Simulation summary

- m-Hf0.5Zr0.5O2 (001) slab in vacuum (P21/c, 6 cation layers), Hf and Zr in alternate planes, with 4 H2O taken up on each face per 27 Å² cell: r2SCAN+rVV10 (remark: not checked against measurements; some molecules are loosely bound and turn easily; sensitive to the arrangement of H) mean Bader charge of H2O bound to no cations (at the face with the lower vacuum level) -0.01 e, average bond length of H2O bonded to 1 cation on the surface with the lower vacuum level 2.49 angstrom, mean QTAIM charge of H2O bonded to 1 cation at the surface with the lower vacuum energy level -0.02 e
- a free-standing (100) film of 6 cation layers cut from antipolar orthorhombic (Pbca) HfO2, indexed on a 10.0 × 5.2 × 5.0 Å cell, with 4 H2O taken up on each face per 26 Å² cell: r2SCAN+rVV10 (remark: not checked against measurements) mean q_Bader of H2O at the surface (cation coordination number 0) 0.00 e
- a free-standing (010) film of 6 cation layers cut from antipolar orthorhombic (Pbca) ZrO2, indexed on a 10.1 × 5.3 × 5.1 Å cell, with 5 H2O taken up on each face per 51 Å² cell: r2SCAN+rVV10 (remark: not checked against measurements) mean q_Bader of H2O at the surface (cation coordination number 0) -0.01 e